Crystal & Symmetry & Method & Result \\
\hline
AlOCl (aluminum chloride oxide) & Pmmn & HSE06 & calculated minimum direct band gap 7.61 eV \\
LuAuGe & P63mc & r²SCAN & mass per unit volume 12.35 g cm⁻³; energy above the convex hull of competing phases -66 meV/atom; cohesive energy 4.70 eV per atom; N(E$_{F}$) 0.11 per eV per atom \\
CsAuSe & Cmcm & r²SCAN & mass per unit volume 6.14 g cm⁻³; energy above the convex hull of competing phases -29 meV/atom; cohesive energy 3.10 eV per atom \\
chalcopyrite LiInS2 & I-42d & r²SCAN & binding energy of the lowest excitonic state corrected for screening by lattice polarisation 0.0768 eV; lowest-exciton radius r$_{exc}$ including lattice polarization 12.9 Å; ħω_ph at 90% of cumulative ionic screening 51 meV; relative decrease in lowest-exciton binding energy from ionic screening 43 %; binding energy of the direct exciton normalized to the energy of the highest-lying polar phonon modes 1.51 \\